low-density a-InGaZnO₄ (ρ = 5.24 g/cm³), O atom (bonded to 2 In, 1 Ga and 1 Zn; 2.60 Å from the defect) at an O vacancy holding two H (charge 0; as two H on metals; the missing O was bonded to 2 In and 2 Zn; nearest metals Zn at 2.1 Å, In at 2.2 Å, Zn at 2.6 Å, In at 3.2 Å and Ga at 3.4 Å) by HSE06 on r2SCAN geometries (remark: such values missed their lab check; a learned potential made the glass; includes a lasting rearrangement of the glass) => ¹⁷O C_Q -1.30 MHz
amorphous In-Zn oxide (In:Zn = 1:1), O atom (bonded to 2 In and 2 Zn; 2.97 Å from the defect) at an O vacancy holding two H (charge 0; as two H on metals; the missing O was bonded to 3 In and 1 Zn; nearest metals Zn at 1.9 Å, In at 2.1 Å, In at 2.2 Å, In at 2.7 Å and Zn at 3.2 Å) by LAK on r2SCAN geometries (remark: such values missed their lab check; a learned potential made the glass) => ¹⁷O C_Q -1.53 MHz
amorphous InZnO_x (In/Zn = 1/5), O atom (bonded to 2 In and 1 Zn; to 2 In and 2 Zn without the defect; 2.70 Å from the defect) at interstitial H (charge -1; as H on metal; nearest metals Zn at 1.6 Å, Zn at 1.7 Å, Zn at 2.7 Å, Zn at 2.7 Å and Zn at 2.8 Å) by LAK on r2SCAN geometries (remark: such values missed their lab check; a learned potential made the glass; usually not the lowest form at this charge; the sign means little, as η is near 1) => ¹⁷O C_Q 4.12 MHz
amorphous indium gallium zinc oxide with an atomic ratio of In:Ga:Zn = 2:3:1, O atom (bonded to 2 In and 1 Zn; to 1 In, 1 Ga and 1 Zn without the defect; 2.45 Å from the defect) at an O vacancy holding two H (charge 0; as two H on metals; the missing O was bonded to 2 In, 1 Ga and 1 Zn; nearest metals In at 1.8 Å, Ga at 2.1 Å, Zn at 2.4 Å, In at 2.4 Å and In at 3.4 Å) by HSE06 on r2SCAN geometries (remark: such values missed their lab check; a learned potential made the glass) => ¹⁷O C_Q 4.71 MHz
In₂O₃ (amorphous), O atom (bonded to 4 In at 2.01 to 2.42 Å), defect-free, quenched sample 4 by r2SCAN with semicore states (remark: such values missed their lab check; a learned potential made the glass) => ¹⁷O C_Q 2.32 MHz
amorphous InZnO_x (In/Zn = 1/3), O atom (bonded to 4 Zn; 2.89 Å from the defect) at interstitial H (charge -1; as a hydroxyl; nearest metals Zn at 2.2 Å, Zn at 2.4 Å, Zn at 2.4 Å, Zn at 2.4 Å and Zn at 2.4 Å) by HSE06 on r2SCAN geometries (remark: such values missed their lab check; a learned potential made the glass; it may ionize in a larger cell; metals trap two of the electrons, and in HSE06 such forms are almost never as stable as charge +1) => ¹⁷O C_Q 1.61 MHz
amorphous In-Ga oxide (In:Ga = 1:5), O atom (bonded to 2 In and 2 Ga at 1.96 to 2.32 Å), defect-free, quenched sample 1 by LAK on r2SCAN geometries (remark: such values missed their lab check; a learned potential made the glass) => ¹⁷O C_Q 1.26 MHz
amorphous indium gallium zinc oxide with an atomic ratio of In:Ga:Zn = 1:3:6, O atom (bonded to 1 Ga and 3 Zn at 1.90 to 2.04 Å), defect-free, quenched sample 3 by LAK on r2SCAN geometries (remark: such values missed their lab check; a learned potential made the glass) => ¹⁷O C_Q -2.17 MHz
amorphous indium gallium zinc oxide with an atomic ratio of In:Ga:Zn = 1:1:4, O atom (bonded to 1 Ga and 3 Zn; 3.12 Å from the defect) at an O vacancy holding one H (charge -1; as H on metal; the missing O was bonded to 1 In, 1 Ga and 1 Zn; nearest metals Ga at 2.0 Å, In at 2.1 Å, Zn at 2.4 Å, In at 3.2 Å and Zn at 3.5 Å) by HSE06 on r2SCAN geometries (remark: such values missed their lab check; a learned potential made the glass; it may ionize in a larger cell; metals trap two of the electrons, and in HSE06 such forms are almost never as stable as charge +1) => ¹⁷O C_Q -2.66 MHz
amorphous indium gallium zinc oxide with an atomic ratio of In:Ga:Zn = 1:1:2, O atom (bonded to 1 In, 1 Ga and 2 Zn at 1.88 to 2.31 Å), defect-free, quenched sample 6 by r2SCAN meta-GGA (remark: such values missed their lab check; a learned potential made the glass; the sign means little, as η is near 1) => ¹⁷O C_Q -1.86 MHz, electric field gradient asymmetry parameter 0.96
amorphous GaZnO_x (Ga/Zn = 2/1), O atom (bonded to 3 Ga at 1.85 to 1.93 Å), defect-free, quenched sample 2 by LAK on r2SCAN geometries (remark: such values missed their lab check; a learned potential made the glass) => ¹⁷O C_Q 5.96 MHz
amorphous indium gallium zinc oxide with an atomic ratio of In:Ga:Zn = 4:2:3, O atom (bonded to 2 In, 1 Ga and 2 Zn at 1.96 to 2.50 Å), defect-free, quenched sample 6 by r2SCAN meta-GGA (remark: such values missed their lab check; a learned potential made the glass) => ¹⁷O C_Q -2.37 MHz, electric field gradient asymmetry parameter 0.65
amorphous indium gallium zinc oxide with an atomic ratio of In:Ga:Zn = 5:1:6, O atom (bonded to 2 In and 2 Zn; 3.49 Å from the defect) at an O vacancy (charge 0; the missing O was bonded to 3 In and 1 Zn; nearest metals In at 1.5 Å, Zn at 1.8 Å, In at 2.3 Å, In at 2.9 Å and Zn at 3.3 Å) by LAK on r2SCAN geometries (remark: such values missed their lab check; a learned potential made the glass) => ¹⁷O C_Q 2.69 MHz
amorphous InGaO_x (In/Ga = 1/1), O atom (bonded to 2 In and 2 Ga; 2.48 Å from the defect) at an O vacancy (charge +2; the missing O was bonded to 1 In and 2 Ga; nearest metals Ga at 2.3 Å, Ga at 2.3 Å, Ga at 2.6 Å, Ga at 2.8 Å and In at 3.1 Å) by LAK on r2SCAN geometries (remark: such values missed their lab check; a learned potential made the glass) => ¹⁷O C_Q 4.09 MHz
amorphous indium gallium zinc oxide with an atomic ratio of In:Ga:Zn = 2:1:2, O atom (bonded to 2 In, 1 Ga and 1 Zn at 1.87 to 2.35 Å), defect-free, quenched sample 4 by r2SCAN with semicore states (remark: such values missed their lab check; a learned potential made the glass) => ¹⁷O C_Q -3.41 MHz
amorphous indium gallium zinc oxide with an atomic ratio of In:Ga:Zn = 2:1:1, O atom (bonded to 2 In and 1 Ga at 1.80 to 2.15 Å) (the lower in coupling of 2 such), defect-free, quenched sample 3 by r2SCAN meta-GGA (remark: such values missed their lab check; a learned potential made the glass) => ¹⁷O C_Q 5.25 MHz, electric field gradient asymmetry parameter 0.56